compound, symmetry, case, method, remark, formation energy with Fermi level in mid gap [eV]
monoclinic ZnTi(BO3)2, "P21/c, #14", "Li_Zn, in the growth that favours it most", r²SCAN with HSE06 band edges, further charges may be stable, 0.46